First-principles data

Compound	System	Functional	Saddle-point distance R(H···O) of the bond formed in the reaction [angstrom]	Saddle-point distance R(Ti···O) of the bond formed in the reaction [angstrom]	Saddle-point distance R(O···H) of the bond broken in the reaction [angstrom]	Saddle-point distance R(Ti···O) of the bond broken in the reaction [angstrom]	Lower limit of the transition-state imaginary vibrational frequency [cm-1]
hydroxylated α-cristobalite SiO2(101) (single silanols, 4.9 OH/nm²)	reaction Ge-O-H* + Ti(OMe)4 → Ge-O-Ti(OMe)3* + MeOH (next cycle's ligand exchange; following O-H* + GeCl4 → O-GeCl3* + HCl and then O-GeCl3* + H2O → O-GeCl2(OH)* + HCl and then O-GeCl2(OH)* + H2O → O-GeCl(OH)2* + HCl and then O-GeCl(OH)2* + H2O → O-Ge(OH)3* + HCl; the grafted Ge is bonded to one O of the surface), 1.63 nm² surface cell	r2SCAN+rVV10	1.25	2.15	1.18	2.05	687